Calculated properties

hafnium monosulfide (I4₁md) | r2SCAN (remark: without LO-TO splitting) | ω_max(Γ): 361 1/cm
Co₃MnB₂ (Fmm2) | HSE06 | calculated electronic band gap: 0.00 eV